harmonic transition-state theory on RPBE//rev-vdW-DF2 gives the reaction Ru(C6H6)(tmm)* → Ru(C6H6)* + tmm* on Ru(0001) precovered with 7.5 NH per nm² (1.59 nm² cell, tmm: trimethylenemethane) (remark: the layer has a lower arrangement that the search missed; the barrier may be too high, as the path starts above the reactants' lowest state; may be too fast, as any rise to the separated fragments isn't counted) a base-10 logarithm of the reaction probability per incident gas molecule at 300 °C, if not blocked by the layer of -36.0.
harmonic transition-state theory on RPBE//rev-vdW-DF2 gives the reaction Al(CH3)3* → Al(CH3)2* + CH3* on Mo(321) precovered with 3.0 (CH3)3CN per nm² (1.67 nm² cell) (remark: the layer has a lower arrangement that the search missed; the layer rearranges into a higher form than its reference, and a lower one may exist; the search may have missed a lower arrangement of the layer; may be too fast, as any rise to the separated fragments isn't counted) a base-10 logarithm of the reaction probability per incident gas molecule at 300 °C, if not blocked by the layer of -20.2.